Na2Se3 in Cmc21 / PET-MAD-S 1.6 (machine-learned potential) (remark: without LO-TO splitting) / highest optical phonon frequency at Γ: 254 1/cm